Relaxed structures from a DFT study of Mg on In's site next to Ti on In's site in In2O3 (Ia-3); on the In site with 6 O at a mean 2.18 Å and the In site with 6 O at a mean 2.19 Å

They can include metastable forms, forms that only their symmetry keeps from distorting, and reference structures, such as a clean host or a free molecule. Many lattices were held, and may come from another functional. Learned potentials proposed many of the starting structures, and made any amorphous part.

A supercell with the defect (62 In, 1 Mg, 96 O and 1 Ti atoms, charge +1, net moment 1 μB), relaxed in HSE06:
160
Lattice="0 -10.157 -10.157 0 -10.157 10.157 -10.157 0 10.157" pbc="T T T"
In 0 -10.159 -10.149
In -2.206 -10.149 -7.612
O -0.991 -11.566 -6.347
O -1.439 -8.819 -6.029
In -2.57 -12.368 -5.106
O -1.406 -13.788 -4.08
O -3.582 -8.944 -3.979
O -4.027 -11.531 -3.701
O -0.959 -6.492 -3.733
O -1.43 -10.931 -3.437
Ti -2.98 -10.175 -2.575
In -2.198 -15.22 -2.532
In -2.194 -5.099 -2.544
In -0.002 -17.772 -2.198
In -5.085 -12.699 -2.207
O -1.404 -9.412 -1.773
O -3.729 -14.199 -1.413
O -6.387 -11.117 -1.426
O -3.94 -8.783 -1.391
O -0.968 -13.838 -1.34
O -0.97 -3.699 -1.343
O -3.574 -11.373 -1.134
O -1.425 -16.585 -0.976
O -1.411 -6.537 -0.992
In -5.082 -15.225 0.009
In -0.001 -15.247 0.01
In -2.509 -13.009 -0.008
In -7.619 -12.356 0.008
In -5.072 -10.152 0.002
In -2.537 -2.894 0.001
In -2.549 -7.939 0.087
O -1.414 -11.495 0.931
O -3.661 -16.57 0.973
O -6.489 -8.815 0.956
O -3.671 -6.412 0.985
O -1.418 -1.356 1.007
O -0.97 -8.774 1.237
O -4.098 -13.786 1.327
O -6.035 -11.574 1.331
O -4.105 -3.659 1.346
O -0.977 -18.901 1.357
O -1.339 -14.271 1.42
O -8.814 -11.132 1.431
O -3.754 -9.191 1.415
O -6.429 -6.05 1.421
O -1.344 -4.119 1.417
In -5.1 -7.609 2.209
In -0.003 -2.539 2.211
In -2.875 -15.234 2.535
In -7.274 -10.158 2.541
In -2.172 -10.187 2.49
In -2.887 -5.075 2.546
In -0.017 -7.638 2.839
In -5.075 -12.696 2.887
In -10.156 -7.613 2.884
In -5.102 -2.546 2.87
O -3.734 -11.127 3.647
O -1.344 -16.216 3.662
O -6.427 -14.262 3.658
O -9.195 -13.803 3.74
O -0.969 -11.578 3.728
O -8.82 -9.182 3.652
O -6.056 -8.741 3.735
O -4.112 -6.499 3.739
O -1.346 -6.04 3.659
O -6.427 -4.11 3.658
O -3.747 -0.968 3.672
O -4.099 -16.686 3.75
O -3.658 -13.906 4.106
O -6.511 -11.5 4.112
O -1.425 -8.809 4.063
O -8.734 -6.419 4.108
O -3.671 -3.737 4.107
In -2.524 -17.443 5.094
In -10.154 -15.223 5.077
In -5.083 -15.246 5.069
In 0 -15.224 5.067
In -7.627 -13.032 5.086
In -2.537 -12.35 5.068
In -5.077 -10.158 5.085
In -0.003 -10.155 5.065
In -10.153 -10.125 5.088
In -7.61 -7.958 5.078
In -2.535 -7.272 5.073
In -5.088 -5.085 5.078
In -7.633 -2.881 5.069
O -3.654 -8.805 6.049
O -6.493 -16.588 6.057
O -1.428 -13.894 6.054
O -8.806 -11.497 6.056
O -6.498 -6.416 6.055
O -6.044 -13.822 6.418
O -4.104 -11.578 6.42
O -9.178 -8.726 6.408
O -0.972 -6.463 6.421
O -6.037 -3.632 6.411
O -6.388 -19.343 6.512
O -3.73 -16.27 6.496
O -8.809 -14.264 6.503
O -1.337 -11.126 6.496
O -6.434 -9.19 6.508
O -3.731 -6.032 6.506
O -8.808 -4.103 6.496
In -5.074 -17.778 7.29
In -10.123 -12.695 7.338
In -0.002 -12.701 7.274
In -5.079 -7.62 7.279
In -7.268 -15.239 7.619
In -2.879 -10.16 7.617
In -7.268 -5.07 7.618
In -7.993 -10.145 7.664
In -10.107 -7.604 7.943
In -5.079 -12.697 7.961
O -8.803 -16.215 8.735
O -3.73 -14.289 8.731
O -6.418 -11.127 8.734
O -1.338 -9.191 8.742
O -8.809 -6.03 8.736
O -6.024 -16.691 8.828
O -9.193 -11.561 8.837
O -4.104 -8.742 8.815
O -6.048 -6.492 8.815
O -9.178 -1.431 8.82
O -8.734 -18.981 9.184
O -6.5 -13.896 9.182
O -3.646 -11.514 9.187
O -8.827 -8.814 9.199
O -6.495 -3.722 9.182
In -7.638 -7.301 10.148
In -7.625 -17.435 10.159
In -5.092 -15.224 10.162
In -7.642 -12.336 10.154
Mg -10.087 -10.216 10.211
In -5.078 -10.165 10.155
In -2.543 -7.962 10.158
In -10.15 -5.088 10.162
O -8.732 -13.905 11.118
O -6.502 -8.816 11.122
O -8.738 -3.735 11.136
O -9.187 -16.669 11.498
O -6.045 -11.579 11.497
O -9.196 -6.501 11.495
O -8.816 -11.126 11.575
O -3.739 -9.186 11.581
O -6.43 -6.053 11.573
In -10.149 -12.673 12.321
In -5.087 -7.617 12.346
In -7.972 -15.229 12.692
In -7.298 -10.164 12.678
In -7.963 -5.083 12.697
O -8.818 -9.175 13.81
O -9.193 -13.807 13.883
O -6.049 -8.738 13.899
O -6.501 -11.502 14.269
O -8.746 -6.417 14.254
In -5.101 -10.161 15.219
In -7.628 -7.951 15.226
O -8.733 -11.492 16.21
O -9.18 -8.729 16.576
In -7.964 -10.156 17.774
